Simulation summary

[HSE06] Zr3SiN (space group #63), (100)-oriented surface, 6.9 Å thick layer: density of states within about 0.2 eV of the Fermi level = 0.579 states/eV per atom
[r2SCAN+rVV10] NiAgCu3 (space group #160), (11-20)-oriented surface, 7.8 Å thick layer: density of states within about 0.2 eV of the Fermi level = 0.471 states/eV per atom, spin polarisation near the Fermi level = -28.59 %, largest spin moment on one atom = 0.757 μB
[HSE06] BaNbRhAs2 (space group #119), (100)-oriented surface, 6.1 Å thick layer: density of states within about 0.2 eV of the Fermi level = 0.445 states/eV per atom
[HSE06] In3BiTe4 (space group #139), (100)-oriented surface, 12.5 Å thick layer (remark: doubtful): density of states within about 0.2 eV of the Fermi level = 0.386 states/eV per atom
[GGA-PBEsol] Fe2Ir3 (space group #166), (10-11)-oriented surface, 9.2 Å thick layer: density of states within about 0.2 eV of the Fermi level = 1.249 states/eV per atom, spin polarisation near the Fermi level = -1.03 %, largest spin moment on one atom = 2.728 μB
[rMS-RPBEl] Ba3Ag2Sn2, (001) film, ≈8-Å-thick layer with the outermost Sn substituted by Pb, indices in the ordered crystal's lattice basis: density of states within about 0.2 eV of the Fermi level = 0.978 states/eV per atom
[r²SCAN] EuNiGe3 (space group #107), (100)-oriented surface, 8.6 Å thick layer: density of states within about 0.2 eV of the Fermi level = 0.755 states/eV per atom, spin polarisation near the Fermi level = 58.78 %, largest spin moment on one atom = 6.841 μB
[LDA] Sc3CoCu2 (space group #123), (101)-oriented surface, 9.0 Å thick layer: density of states within about 0.2 eV of the Fermi level = 1.038 states/eV per atom, largest spin moment on one atom = 0.000 μB
[LDA+SOC] Y2TeSe (space group #99), (110)-oriented surface, 8.7 Å thick layer: density of states within about 0.2 eV of the Fermi level = 0.477 states/eV per atom
[HISS] Zr3Ag5 (space group #123), (110)-oriented surface, 11.8 Å thick layer: density of states within about 0.2 eV of the Fermi level = 0.464 states/eV per atom
[GGA-PBEsol] Au2Sn (space group #139), (101)-oriented surface, 6.8 Å thick layer: density of states within about 0.2 eV of the Fermi level = 0.359 states/eV per atom
[r²SCAN] LaFeSn3 (space group #107): density of states within about 0.2 eV of the Fermi level = 0.517 states/eV per atom